Within r2SCAN+rVV10, Cs3Rb3Bi2 in P3m1 is found to have a distance to the next valence band of 0.04 eV.